Simulation summary

HSE06 on r²SCAN geometries predicts that an O atom (bonded to 1 In and 3 Zn; to 3 Zn without the defect; 2.47 Å from the defect) at interstitial H (charge -1; as a hydroxyl; nearest metals In at 2.6 Å, Zn at 2.7 Å, In at 2.7 Å, Zn at 2.9 Å and Zn at 2.9 Å) in amorphous InZnO_x (In/Zn = 1/3) (remark: such values missed their lab check; a learned potential made the glass; it may ionize in a larger cell; metals trap two of the electrons, and in HSE06 such forms are almost never as stable as charge +1; includes a lasting rearrangement of the glass) has a NQCC C_Q for ¹⁷O of -2.48 MHz.

HSE06 (partly with r²SCAN force constants) + T-matrix and Boltzmann transport gives the point defect Na(i) in carbon [Fd-3m, no. 227] (defect charge -1, concentration 1e20 cm⁻³, carrier-phonon scattering not included) (remark: the same calculation in r2SCAN missed its lab check on dopants that give free carriers; from a small supercell, whose images affect the defect strongly) a κph at T = 200 K of 1160 W/m-K, a κph at T = 400 K of 445 W/m-K and a κph at T = 600 K of 367 W/m-K.

r²SCAN+rVV10 gives the etch step *GaCl + *N + HF(g) + H2O(g) → *GaCl-F + *N-H + H2O(g), where F is shared with Ga and Ga (HF splitting its H-F bond over GaCl and N, with H2O as the proton's relay) on GaN(0001) at θ(Cl) = 0.75 ML with respect to top-layer Ga (initial first coordination shell of one N: four Ga neighbors at 1.93, 1.94, 1.95, 1.98 Å, in-plane cell area 1.05 nm²) (remark: not checked against measurements; a higher saddle may lie on the way; other bonds change too; the polar slab has an unscreened field; the saddle covers only a later part of the step) a forward activation barrier starting from the adsorbed reactant of 1.88 eV, an energy of the TS referenced to the separated reactants of 0.45 eV and a max_(i<j) (Ej − Ei) along the reaction path, including desorption of 1.88 eV.

DD-r²SCAN + one-dimensional multiphonon theory with HSE06 coupling gives the point defect V(As) in zinc-blende aluminum arsenide (net magnetization 0 μB (q = +1), 1 μB (q = 0)) (remark: one charge is never the lowest (negative U); the carrier changes its orbital on the way; from an extrapolated curve; other routes probably dominate; such values missed their lab check badly, and real capture can be far faster) a direct multiphonon-emission cross section for conduction-band electron capture at room temperature, q = +1 of 2.8e-18 cm².